First-principles data

According to r2SCAN+rVV10, an Al atom (in C2H6Al; bonded to 2 C, and to 2 N of the surface) of reacted AlMe3 (split into C2H6Al (on Al and N) and CH3 (on Al)) on clean AlN(10-10) (coverage 1.08 per nm²) (remark: other products may be lower) has a smallest bond length d(Al–C) of 1.95 Å, a largest bonded Al–C distance of 2.18 Å, a minimum Al–N bond distance to the substrate of 1.92 Å, a distance from Al to the farthest surface N atom bonded to it of 1.99 Å and a height above the topmost non-hydrogen atom of the adsorbate-free surface of 1.4 Å.